DFT results

formula; symmetry; system; functional; result
CuHfMoTi; P4mm, #99; -; DFT-LDA; "average DOS within approximately ±0.2 eV of the Fermi level 0.918 states/eV per atom; avg. Fermi velocity vF 3.447 10⁵ m/s"
Cd6SeTe5; Cm, #8; +1.5% isotropic strain within the (010) plane; HSE06 hybrid DFT; "d_max from Se to its first coordination shell 2.734 Å; strain along the (010) plane normal -1.355 %"